DFT results

With r2SCAN+rVV10, we obtain for a vacuum-separated HfO₂ (100) slab containing 6 cation planes and constructed from the cubic structure (space group Fm-3m) (25 Å² surface cell, 1 H₂O added to each of the top and bottom faces) (remark: not checked against measurements; the film left that phase as it relaxed, and what it became depends on the search) an excess normal force per unit width per face along the 5.04 Å cell edge (positive in tension) of -0.04 N/m, an excess stress per surface transverse to the 5.04 Å cell edge (positive values tensile) of 0.71 N/m and a magnitude of the shear component of the excess stress per face along the 5.04 Å axis of 2.29 N/m.